Calculated properties

According to DFT-r2SCAN, Ba2Pt (Pnma, no. 62) has a mass density of 5.81 g/cc, an energy above the convex hull of competing phases of -35 meV per atom, an energy of cohesion of 3.97 eV per atom and an electronic DOS g(E_F) of 0.43 per eV per atom.